Simulation summary

trigonal Te in P3121, (10-11) surface, 9.5 Å film by DFT-PBEsol → distance between the top and bottom atomic planes of the slab 6.112 angstrom